DFT results

Within r²SCAN+rVV10, wurtzite-structure GaN containing 25 at.% magnesium and 25 at.% germanium relative to total cations (zero stress, single Ga₂₄Mg₁₂Ge₁₂N₄₈ SQS, homogeneous polarization switching via the nonpolar h-BN-like phase) (remark: not checked against measurements) is found to have a ΔE_sw (switching barrier) of 376.8 meV per formula unit, a ΔE(reversed − initial), same dopant site occupancy of 15.9 meV per formula unit and a spontaneous polarisation along c, taken as half the switched charge of 130.1 μC/cm2. Within GGA-PBEsol, the band of the bend of SiH bonded to three Si (4 modes per cell) beside the reacting site before the step Ge2H6(g) → GeH3* + GeH3* (at two bonded surface atoms (bare Si and bare Ge)) on otherwise H-terminated Si(110) (supercell cross-section 1.3 nm²) is found to have an intensity-weighted average harmonic wavenumber of 589 1/cm. An O atom (bonded to 1 Ga and 3 Zn; 2.80 Å from the defect) at an O vacancy holding one H (charge +1; as H on metal; the missing O was bonded to 2 Ga and 2 Zn; nearest metals Ga at 2.2 Å, Zn at 2.4 Å, Ga at 2.4 Å, Zn at 2.6 Å and Ga at 3.5 Å) in Ga-Zn-O in the amorphous phase (Ga:Zn at. ratio 2:1) was studied in HSE06 on r²SCAN geometries (remark: such values missed their lab check; a learned potential made the glass), where its ¹⁷O quadrupolar coupling constant C_Q equals -2.27 MHz. Within RPBE on r²SCAN geometries, Zn substituted at the W position in non-crystalline WSi₂ (mean of the per-site values) (remark: not checked against measurements; a learned potential made the glass; some hops differ from the host atom's; only 2 sites gave a value; sites were chosen for an easy hop of the host's atom) is found to have an E_bind to an adjacent W vacancy (> 0 for attraction) of 0.16 eV and a vacancy-mechanism activation energy referenced to W self-diffusion, ΔE_m − E_b with E_b positive for attraction of -1.48 eV. Within RPBE//rev-vdW-DF2, the reaction Ru(CH2CHCH2)2(cod)* → Ru(CH2CHCH2)2* + cod* on Ru(0001) precovered with 10.1 H per nm² (1.59 nm² cell, cod: 1,5-cyclooctadiene) (remark: the search may have missed a lower arrangement of the layer; DFT didn't follow the whole path) is found to have a transition-state level on the energy profile, with the gas-phase reactant as zero of 2.61 eV. Within HSE06 ΔSCF on r²SCAN geometries, an O atom (of a hydroxyl; neighbours Zn at 2.10 Å (which has 4 O), In at 2.17 Å (5 O), In at 2.65 Å (6 O); H at 0.974 Å; 0.97 Å from the defect) at interstitial H (charge +1; as a hydroxyl; nearest metals Ga at 2.4 Å, Zn at 2.5 Å, In at 2.6 Å, In at 3.1 Å and Zn at 3.1 Å) in melt-quenched amorphous InGaZnO₄ (quench rate 3 K/ps) (remark: a learned potential made the glass; without the cell's charged background, about 0.2 eV higher per unit of positive charge) is found to have an O 1s XPS binding energy shift vs. the mean over O atoms in the defect-free film of 1.57 eV. The etch step (*GeH)(*Si)2Si(OH) + HF(g) + HF(g) → (*GeH)(*Si)2SiF + HF(g) + H2O(g) (HF replacing OH, with a second HF as the proton's relay) on Si₀.₅Ge₀.₅(100) with each Si–Ge dimer capped by OH at Si and H at Ge, alternating sides along the row (initial d(Si–O) = 1.66 Å, d(Si–Si) = 2.35 and 2.36 Å, d(Si–Ge) = 2.47 Å at the reacting Si, 1.66 Å bond cleaved, 1.22 nm² supercell) was studied in r²SCAN+rVV10 (remark: its k-points omit Γ, so the gap may be too wide; one random arrangement of the alloy), where its slab valence band maximum (VBM) including surface states, relative to vacuum, before reaction equals -4.73 eV, its E_LUMO − E_vac of the slab before reaction equals -3.24 eV and its highest occupied orbital energy ε_HOMO of the slab relative to E_vac (post-step, any volatile product removed) equals -4.99 eV. The reaction O-Sn(NMe2)3* + H2O → O-Sn(NMe2)2(OH)* + HNMe2 (co-reactant's ligand exchange; following O-H* + Sn(NMe2)4 → O-Sn(NMe2)3* + HNMe2; the grafted Sn is bonded to one O and one OH of the surface) on hydroxyl-covered β-Ga₂O₃(010) surface bearing 5.8 terminal and 5.8 bridging OH groups nm⁻² (periodic surface cell, 1.37 nm²) was studied in HSE06-D3(BJ)//r²SCAN+rVV10 (remark: r2SCAN+rVV10 missed its lab check on barriers; a higher saddle may lie on the way; the reference surface relaxed to a lower form; the saddle may be that of another motion), where its ΔE‡ (from the adsorbed state) equals 1.42 eV, its relative energy of the transition state (zero = separated reactants) equals 0.64 eV and its reverse activation barrier measured from the adsorbed final state equals 0.64 eV. Within HSE, a complex of Ca on the La site and Ca on the La site in rhombohedral lanthanum aluminium oxide (most favourable atomic arrangement for each defect charge) (remark: rough, as the host's stress is far from linear; not checked against measurements) is found to have a pressure derivative of the (0/-1) level position above the valence-band maximum of -22 meV/GPa and a linear pressure coefficient of E_CBM − ε(0/-1) of 13 meV/GPa. Within ωB97M-V/SMD//B3LYP-D4, Si(CH₃)₂(NH₂)-NHSiH₃ + NH₄⁺/F⁻ (aqueous Si–N cleavage, SiCN cluster model) (3 additional explicit water molecules, 1 M preassociated etchant, alternative associative pathway, not the lowest path found) (remark: this method missed its lab check; ωB97M-V's Si-N barriers are far below those from measured etch rates) is found to have a Gibbs energy of activation at 25 °C taken as the largest increase from the reactants or any preceding minimum of 79.3 kJ mol⁻¹. Ga_As near the interface of Al₂O₃ on GaAs(001) with As termination (6.5 Å into the GaAs from interface 2, the lower As-terminated (001) face of GaAs against Al2O3, at a site bonded to 4 Ga) was studied in r²SCAN (remark: one site in one model; not converged with the cell's size; the same calculation in HSE06 missed its lab check), where its Fermi level position above the GaAs VBM where the stable charge state changes between 0 and -1 equals 0.22 eV. Within r²SCAN+rVV10//rev-vdW-DF2, the reaction 1/3 Ru3(CO)12(g) + 3/2 AlH(CH3)2(g) → RuAl(s) + 1/2 Al(CH3)3(g) + 4 CO(g) + 3/2 CH4(g) (remark: this method missed its lab check, putting depositions too far uphill) is found to have a reaction energy without zero-point or thermal corrections of 0.19 eV, a reaction Gibbs energy at 200 °C with all gaseous species at partial pressures of 1 bar of -2.42 eV, a reaction Gibbs energy at 300 °C with all gaseous species at partial pressures of 1 bar of -2.95 eV and a reaction Gibbs energy at 400 °C with all gaseous species at partial pressures of 1 bar of -3.46 eV. a Pbcn Hf₀.₅Zr₀.₅O₂ (111) slab in vacuum (5 cation layers) (clean film at a biaxial strain of +1.5%, Hf planes alternating with Zr planes, indexed to a 4.9 × 5.7 × 5.2 Å bulk cell) was studied in PBEsol on r²SCAN+rVV10 geometries (remark: not checked against measurements; it may have no barrier to the lower form; only metastable), where its γ_surf (mean of both faces, relative to the equally strained crystal) equals 1.29 J/m^2, its total energy referenced to the zero-strain bulk monoclinic phase (space group P21/c) equals 564.4 meV per cation and its magnitude of the vacuum potential step across the slab equals 0.10 eV. the reaction Si(OH)₃-OHf(OH)₃ + HF₂⁻ (aqueous Si–O cleavage, Hf silicate cluster model) (3 additional explicit H₂O, etchant at 1 mol L⁻¹, associative reaction path) was studied in LC-ωPBE-D3(BJ)/SMD//B3LYP-D4 (remark: this method missed its lab check; the metal has fewer neighbors than in many solids, so may react far more easily than its film; the metal may hold too few waters; forms with a further bridge, which can be much lower, were left out), where its Gibbs energy of activation at 25 °C taken as the largest increase from the reactants or any preceding minimum equals 62.8 kJ mol⁻¹ and its log10 k (Eyring, per bond, k in s⁻¹, 25 °C, 1 M etchant) equals 1.8. Within harmonic transition-state theory on r²SCAN+rVV10//rev-vdW-DF2, the reaction IrCp(CO)2* → IrCp(CO)* + CO* on Ir(111) precovered with 5.6 CO per nm² (cell cross-section 1.61 nm^2) (remark: the same calculation in rev-vdW-DF2 missed its lab check on clean surfaces' barriers; may be too fast, as any rise to the separated fragments isn't counted) is found to have a base-10 logarithm of the reaction probability per incident gas molecule at 300 °C, if not blocked by the layer of 0.0. polar o-HfO₂ co-doped on the cation sublattice with Y (12.5%) and W (6.25%) (stress-free, Hf₂₆Y₄W₂O₆₄ SQS supercell, one configuration) was studied in HSE (remark: not checked against measurements), where its lattice parameter a equals 5.292 Å, its cell parameter b equals 5.067 Å and its unit-cell edge c equals 5.092 Å.